Formula	Space group	Functional	DOS at E_F [per eV per atom]
CaZr2H7	I4mm, no. 107	r²SCAN	0.061
Chevrel-phase BaMo6Se8	-	r²SCAN	0.54
Ba2Au4Zn3Bi	P-4m2	r²SCAN	0.46
YMg9Cu3	C2/m, no. 12	r²SCAN	0.53
Cu2Cr3SbS8	R-3m, no. 166	r²SCAN	0.025
Mn2CrGa	P4/mmm, no. 123	r²SCAN	0.52
LiLa2Ir4Ge3	P-4m2	r²SCAN	0.47
Sn2PSe	R-3m, no. 166	r²SCAN	0.45
CeRhSn2	Cmcm, no. 63	r²SCAN	0.50
ZrV2Ga4	I4/mmm, no. 139	r²SCAN	0.17
Ba2ScGeO6	Fm-3m, no. 225	r²SCAN	0.50
Sc2Rh3Si5	Ibam, no. 72	r²SCAN	0.37
Ba2Pt3AgBi4	P-4m2	r2SCAN+rVV10	0.42
TaNiB	Cmcm, no. 63	r²SCAN	0.33
YCuSbO	P4/nmm, no. 129	r²SCAN	0.19
Mg3Ga12Al	P4/mmm, no. 123	r²SCAN	0.32